IrTaO4 (I41md); HSE06; calculated direct gap E_g^dir: 2.52 eV; calculated band gap in the presence of spin-orbit coupling: 2.35 eV
AgBOS (P21); HSE06; calculated direct gap E_g^dir: 2.41 eV; calculated band gap in the presence of spin-orbit coupling: 2.40 eV
RaHfSe3 (P63/mmc); r2SCAN; calculated direct gap E_g^dir: 0.10 eV
Nb3LaO6 (No. 182); HSE06; calculated direct gap E_g^dir: 2.31 eV